Calculated properties

Calculations on Cu1 Mn2 O4 (P4$_{3}$32, cubic) (temperature: 300) with Boltzmann equation in r2SCAN+U yield a mean phonon Γ/ω at 300 K (r2SCAN+U BTE) of 2.04 % and a wave-like tunneling fraction of the lattice thermal conductivity at 300 K from the Boltzmann transport equation with r2SCAN+U of 11.05 %.